the In0.5625Al0.4375As0.3125P0.6875/In0.5625Al0.0625Ga0.375As interface, coherently strained to (001)-oriented InP was studied in HSE06 + SOC, where its CBM of In0.5625Al0.0625Ga0.375As relative to In0.5625Al0.4375As0.3125P0.6875 equals -0.691 eV, its VBM of In0.5625Al0.4375As0.3125P0.6875 relative to In0.5625Al0.0625Ga0.375As equals -0.418 eV, its theoretical energy gap of In0.5625Al0.4375As0.3125P0.6875 equals 1.80 eV and its theoretical energy gap of In0.5625Al0.0625Ga0.375As equals 0.691 eV.

C14 VBe2 was studied in r²SCAN (remark: the magnetic order is undecided), where its site magnetic moment (max.) equals 0.71 μ_B, its Js equals 0.00 T, its magnitude of the spin polarisation P at the Fermi energy equals 0.00 % and its E(lowest non-FM order) − E(FM) equals 0.0 meV per magnetic atom.

hexagonal Ta4AlC3 (0001)/hexagonal Ru (0001), fit 2 was studied in r2SCAN+rVV10, where its work of separation per unit area equals 5.66 J m⁻², its minimum interfacial distance equals 2.52 angstrom and its V_CPD equals -0.214 eV.

Within r2SCAN+rVV10, cubic AlAs (110)/orthorhombic AlGaN2 (100) [wurtzite (11-20)] is found to have a work of separation per unit area of 1.41 J m⁻², a minimum interfacial distance of 1.84 angstrom and an interface dipole of 0.114 eV.

the LaSc0.25Al0.75O3/AgSbO3 interface, coherently strained to (001)-oriented LaSc0.25Al0.75O3 was studied in a dielectric-dependent hybrid + SOC, where its VBM of LaSc0.25Al0.75O3 relative to AgSbO3 equals -0.696 eV, its theoretical energy gap of LaSc0.25Al0.75O3 equals 5.93 eV and its theoretical energy gap of AgSbO3 equals 1.11 eV.

the MgCl2/SnS2 vdW heterojunction was studied in r2SCAN+rVV10, where its areal binding energy equals 10.1 meV/Å², its interlayer distance equals 3.40 angstrom and its interface dipole equals -0.0641 eV.

In0.625Ga0.375As0.125P0.875/In0.625Ga0.375P on In0.8125Ga0.1875P(001) was studied in HSE06 + SOC, where its CBM of In0.625Ga0.375P relative to In0.625Ga0.375As0.125P0.875 equals 0.0732 eV, its VBM of In0.625Ga0.375As0.125P0.875 relative to In0.625Ga0.375P equals 0.0364 eV, its theoretical energy gap of In0.625Ga0.375As0.125P0.875 equals 1.42 eV and its theoretical energy gap of In0.625Ga0.375P equals 1.53 eV.

rock-salt NdS (100)/tetragonal SrGa4 (112), fit 3 was studied in r2SCAN+rVV10, where its work of separation per unit area equals 0.971 J m⁻², its minimum interfacial distance equals 2.65 angstrom and its V_CPD equals -1.48 eV.

tetragonal AlInAs2 (100) [zincblende (110)]/rhombohedral NaHF2 (01-12) was studied in r2SCAN+rVV10, where its work of separation per unit area equals 0.645 J m⁻², its minimum interfacial distance equals 1.81 angstrom and its interface dipole equals 2.01 eV.

Within r2SCAN+rVV10, tetragonal NbP (101)/α-ThSiO4 (110) is found to have a minimum interfacial distance of 1.75 angstrom and an interface dipole of 0.650 eV.

cubic TmAu (110)/cubic CuBr (110) was studied in r2SCAN+rVV10, where its minimum interfacial distance equals 2.47 angstrom and its interface dipole equals -0.941 eV.

orthorhombic PbBr2 (001)/cubic GaAs (111)B was studied in r2SCAN+rVV10, where its work of separation per unit area equals 0.258 J m⁻², its minimum interfacial distance equals 2.39 angstrom and its interface dipole equals -0.0405 eV.

Within r2SCAN+rVV10, hexagonal Ti2AlC (0001)/cubic MgSe2 (100) is found to have a minimum interfacial distance of 2.42 angstrom and an interface dipole of 0.746 eV.

cubic TiN (100)/chalcopyrite CuInTe2 (110), fit 3 was studied in r2SCAN+rVV10, where its minimum interfacial distance equals 2.02 angstrom and its interface dipole equals -1.96 eV.

Within r²SCAN, LaNi2Al5 in Immm is found to have a volume per atom of 17.0 A^3/atom.

R-3m TlBiTe2(0001) on P63/mmc MoTe2(0001) was studied in r2SCAN+rVV10, where its work of separation per unit area equals 0.256 J m⁻², its minimum interfacial distance equals 3.42 angstrom and its interface dipole equals -0.189 eV.